{"compound": "removal of one chlorine atom from an isolated C2F3Cl molecule to leave C2F3", "system": "parent molecule: chlorotrifluoroethylene", "method": "CCSD(T)//ωB97X-D3(BJ)", "remark": "not checked against measurements", "bond strength (BDE, 0 K) [eV]": 4.12}
{"compound": "removal of one hydrogen atom from an isolated NiHCl molecule to leave NiCl", "method": "r2SCAN-D4//ωB97X-D3(BJ)", "remark": "not checked against measurements", "bond strength (BDE, 0 K) [eV]": 2.71}
{"compound": "Ge(NCO)4 → Ge(NCO)3 + NCO (gas phase)", "method": "PBE0-D3(BJ)//ωB97X-D3(BJ)", "remark": "not checked against measurements", "bond strength (BDE, 0 K) [eV]": 4.01}
{"compound": "the gas-phase dissociation Mg(O2CH) → Mg + O2CH", "method": "CCSD(T)//ωB97X-D3(BJ)", "remark": "not checked against measurements", "bond strength (BDE, 0 K) [eV]": 3.84}
{"compound": "gas-phase dissociation Mg(iPr-amd)2 → Mg(iPr-amd) + iPr-amd", "system": "iPr-amd: N,N'-diisopropylacetamidinato", "method": "ωB97M-V//ωB97X-D3(BJ)", "remark": "not checked against measurements", "bond strength (BDE, 0 K) [eV]": 4.68}
{"compound": "gas-phase dissociation CoCl(tmeda) → CoCl + tmeda", "system": "tmeda: tetramethylethylenediamine", "method": "PBE0-D3(BJ)//ωB97X-D3(BJ)", "remark": "not checked against measurements; the double hybrid and the other functionals disagree", "bond strength (BDE, 0 K) [eV]": 2.15}
{"compound": "the gas-phase dissociation MnOCl2 → MnCl2 + O", "method": "CCSD(T)//ωB97X-D3(BJ)", "remark": "not checked against measurements; some of this molecule's thresholds have a large triples correction; spin-contaminated", "bond strength (BDE, 0 K) [eV]": 2.39}
{"compound": "gas-phase dissociation ZnEt2(thf) → ZnEt2 + THF", "system": "thf: tetrahydrofuran", "method": "B2GP-PLYP-D3(BJ)//ωB97X-D3(BJ)", "remark": "not checked against measurements", "bond strength (BDE, 0 K) [eV]": 0.35}